Simulation summary

Gd-doped, O-deficient tetragonal ZrO2 (P42/nmc) with Gd on 6.25% of cation sites and compensating vacancies on 1.56% of O sites, in-plane lattice fixed to the polar phase's (001) plane at 0% biaxial strain, most stable orientation of this phase, one Zr30Gd2O63 special quasirandom structure by r²SCAN+rVV10 (remark: this method missed its lab check) → energy above the polar Pca2_1 film 6.6 meV per formula unit
Ba-doped, O-deficient tetragonal HfO2 (P42/nmc) with Ba on 3.12% of cation sites and compensating vacancies on 1.56% of O sites, in-plane lattice fixed to the polar phase's (001) plane at -1% biaxial strain, most stable orientation of this phase, one Hf31BaO63 special quasirandom structure by HSE06 on r²SCAN+rVV10 geometries (remark: the same calculation in r2SCAN+rVV10 missed its lab check; the tetragonal cell is distorted, and is tetragonal only on average) → energy above the polar Pca2_1 film 61.5 meV per formula unit
tetragonal (P42/nmc) ZrO2, clamped to the polar phase's (111) plane at +2% biaxial strain, in its own lowest orientation by DFT (r2SCAN) (remark: the same calculation in r2SCAN+rVV10 missed its lab check) → energy above the polar Pca2_1 film 21.9 meV per formula unit
polar Pca2₁ Hf0.5Zr0.5O2 containing Ca on 3.12% of cation sites together with compensating O-site vacancies on 1.56% of O sites, in-plane lattice fixed to the polar phase's (111) plane at -2% biaxial strain, most stable orientation of this phase, one Zr16Hf15CaO63 special quasirandom structure by HSE06 on r²SCAN+rVV10 geometries (remark: not checked against measurements) → energy above the polar Pca2_1 film 0.0 meV per formula unit
Pbcn-phase Hf0.5Zr0.5O2, in-plane lattice fixed to the polar phase's (001) plane at -3% biaxial strain, most stable orientation of this phase, one Hf16Zr16O64 special quasirandom structure by DFT (r2SCAN) (remark: not checked against measurements) → energy above the polar Pca2_1 film -22.7 meV per formula unit
polar orthorhombic Hf0.5Zr0.5O2 with Ti substituting for 6.25% of the cations, in-plane lattice fixed to the polar phase's (001) plane at 0% biaxial strain, most stable orientation of this phase, one Hf15Zr15Ti2O64 special quasirandom structure by DFT (LDA) (remark: not checked against measurements) → energy above the polar Pca2_1 film 0.0 meV per formula unit
antipolar o-ZrO2 (Pbca) with 3.12% Ba cation substitution compensated by 1.56% vacancies on the O sublattice, in-plane lattice fixed to the polar phase's (111) plane at +1% biaxial strain, most stable orientation of this phase, one Zr31BaO63 special quasirandom structure by HSE06 on r²SCAN+rVV10 geometries (remark: not checked against measurements) → energy above the polar Pca2_1 film -2.9 meV per formula unit
antipolar o-Hf0.5Zr0.5O2 (Pbca) with 6.25% Gd cation substitution compensated by 1.56% vacancies on the O sublattice, in-plane lattice fixed to the polar phase's (001) plane at -3% biaxial strain, most stable orientation of this phase, one Hf15Zr15Gd2O63 special quasirandom structure by DFT (LDA) (remark: not checked against measurements) → energy above the polar Pca2_1 film -84.3 meV per formula unit
P21/c Hf0.5Zr0.5O2 with 6.25% of the cations replaced by Ge, in-plane lattice fixed to the polar phase's (111) plane at -2% biaxial strain, most stable orientation of this phase, one Hf15Zr15Ge2O64 special quasirandom structure by DFT-PBEsol (remark: not checked against measurements; the monoclinic phase is strongly distorted) → energy above the polar Pca2_1 film -32.1 meV per formula unit
polar orthorhombic HfO2 (space group Pca2₁), in-plane cell vectors of the polar phase's (111) plane scaled by +3% biaxial strain, own orientation of lowest energy by r²SCAN+rVV10 (remark: not checked against measurements) → energy above the polar Pca2_1 film 0.0 meV per formula unit
polar Pca2₁ Hf0.5Zr0.5O2 containing La on 6.25% of cation sites together with compensating O-site vacancies on 1.56% of O sites, in-plane lattice fixed to the polar phase's (111) plane at -1% biaxial strain, most stable orientation of this phase, one Hf15Zr15La2O63 special quasirandom structure by r²SCAN+rVV10 (remark: not checked against measurements) → energy above the polar Pca2_1 film 0.0 meV per formula unit
tetragonal (P42/nmc) Hf0.5Zr0.5O2 with Sc on 6.25% of the cation sites and compensating vacancies on 1.56% of the O sites, clamped to the polar phase's (001) plane at -3% biaxial strain, in its own lowest orientation, one quasi-random Hf15Zr15Sc2O63 cell by r²SCAN+rVV10 (remark: this method missed its lab check) → energy above the polar Pca2_1 film -2.1 meV per formula unit